DFT results

| formula | symmetry | case | theory | remark | phononic thermal conductivity at 300 K with 1 × 10²¹ defects per cubic centimetre [W/m·K] |
|---|---|---|---|---|---|
| 3C-SiC | F-43m, #216 | Al_C, Q = +3 e, N_unpaired = 2, Al shifted off the lattice site (quasi-interstitial with adjacent vacancy), free-carrier scattering omitted | HSE06 (partly with r2SCAN force constants) + T-matrix and Boltzmann transport | the same calculation in r2SCAN missed its lab check on dopants that give free carriers; the defect's scattering is probably a little low; leaves out scattering by the defect's spin or reorientation; may not be converged in the phonon mesh; rough, as it's largely extrapolated to long waves; from a small supercell, whose images affect the defect strongly | 62.8 |